First-principles data

[PBEsol+DMFT] VCrPt2 in P4/mmm, tetragonal: largest lasting moment of a d shell in the paramagnet = 1.469 μB, largest instantaneous moment of a d shell = 2.515 μB, mass enhancement of the quasiparticles = 2.348
[HSE06] Rb2AgNbS4, film with its surfaces parallel to the (010) planes, thickness ~14 Å, Se replacing the outermost S atoms: calculated band gap = 2.4 eV
[PBEsol] Sc3BiTe2 in I4/mmm, tetragonal, (100) surface, 8.3 Å thick: density of states within about 0.2 eV of the Fermi level = 0.742 states/eV per atom
[optB86b-vdW] Fe3GaSi2 in P6/mmm, Co substituting for Fe, 16.7% Co: density of states within about 0.4 eV of the Fermi level = 0.693 states/eV per atom, spin polarisation near the Fermi level = -53.84 %, net spin moment of the cell = 6.981 μB, largest spin moment on one atom = 1.466 μB
[HSE12] TaGe in P2_13, cubic, (001) surface, 10.2 Å thick: work function = 4.2 eV
[PBEsol] RbAuSeS2 in C2/c, monoclinic, (001) surface, 13.7 Å thick: ionization energy = 4.9 eV
[rev-vdW-DF2] PdSn in Pnma, orthorhombic: density of states within about 0.2 eV of the Fermi level = 0.248 states/eV per atom
[r²SCAN] HfAuCuIn in F-43m, cubic, (110) surface, 4.6 Å thick: mean distance to the nearest neighbour = 2.732 Å, distance between the film's outermost nuclei = 2.862 Å, shortest distance between two atoms = 2.627 Å
[LDA] AuInTe2 in I-42m, tetragonal, (001) surface, 20.7 Å thick (remark: doubtful: the cell may not be fully relaxed): ionization energy = 5.8 eV
[r²SCAN] Zr5Pb3As in P6_3/mcm, hexagonal: density of states within about 0.4 eV of the Fermi level = 0.484 states/eV per atom
[PBEsol] Ti2RhCo5 in I4/mmm, Al substituting for Co (next to 8 Co and 4 Ti), 1 in 20: lattice constant a = 5.120 Å, lattice constant c = 7.094 Å, mean distance from the doped site to its 12 nearest neighbours = 2.598 Å, change in volume per atom = 1.180 %
[HISS] CaHOF in Pmn21, (010) surface, 11.1 Å film: calculated smallest direct gap = 7.527 eV
[rVV10] PtTeSe4 in P-1, sheet, 3 layers (remark: doubtful: the gap is so narrow that the bands may be inverted): mean electron effective mass = 0.42 m_e
[r²SCAN] Zr3Ti2Pt in Cmmm: formation energy = -0.3 eV/atom
[HSE06] BaCaMnTe3 in Cmcm, orthorhombic (remark: not the ground state): lattice constant a = 4.595 Å, lattice constant b = 15.22 Å, lattice constant c = 11.83 Å
[PBEsol] BaPd8P2 in C2/m, monoclinic, (001) surface, 22.5 Å thick: surface energy = 1.4 J/m2